Computed values

Formula	Case	Functional	Remark	Heaped or upright form energy, taken relative to the flat-lying form [eV]
cluster of 3 Fe atoms on α-cristobalite SiO2(101) terminated by 2.4 OSi(CH3)3 and 2.4 OH groups per square nanometer	unreacted with the surface	GGA-PBEsol	the same calculation in r2SCAN+rVV10 missed its lab check; may include a change of the surface itself; an atom lies within the surface; rests on an intact structure that is metastable against reacting with the surface	0.41
supported 4-atom In cluster on hydroxylated m-HfO2(-111) bearing 2.3 terminal and 2.3 bridging OH groups per square nanometre	unreacted with the surface	HSE06+D3(BJ)//r2SCAN+rVV10	the same calculation in r2SCAN+rVV10 missed its lab check	-0.04
Pt_n cluster (n = 2) adsorbed on a 1T-phase PtSe2 monolayer	unreacted with the surface	HSE06+D3(BJ)//r2SCAN+rVV10	the same calculation in r2SCAN+rVV10 missed its lab check; rests on an intact structure that is metastable against reacting with the surface	1.42
Sb_n cluster (n = 5) adsorbed on a 1T-phase HfS2 monolayer	unreacted with the surface	GGA-PBEsol	the same calculation in r2SCAN+rVV10 missed its lab check	-1.56
Fe_4 on TiN(111):F, with F in all sites of the next N layer	unreacted with the surface	r2SCAN+rVV10	this method missed its lab check; rests on an intact structure that is metastable against reacting with the surface; an idealized termination	-0.35
Mg_4 cluster on monolayer MoTe2	unreacted with the surface	r2SCAN+rVV10	this method missed its lab check	0.00
Fe cluster with 6 atoms on Ti(0001)	unreacted with the surface	r2SCAN+rVV10	this method missed its lab check; a larger cell may hold a lower, longer shape; the slab's magnetism may be an artefact; its magnetic state differs between methods	0.28